Mn2Pd5Au5 in #12, (311) face by r2SCAN+rVV10 → work function 4.97 eV
Ca16Mo15SiO48 in #2 by r2SCAN+U → formation energy -2.66 eV per atom
Sr3LaV3O10 in P4/mmm by r2SCAN meta-GGA → formation energy -3.11 eV per atom
wolframite-type ScTaO4 in #13 by an optimally tuned hybrid with spin-orbit coupling → calculated band gap 6.43 eV